Computed values

- NbTi3O8 in P2/m, No. 10, biaxially strained by -1% in the (010) plane: WC (remark: doubtful) DOS within ~0.4 eV of E_F 0.332 states/eV per atom
- Co3PtSi8 in C2/m, No. 12: RPBE DOS within ~0.4 eV of E_F 0.288 states/eV per atom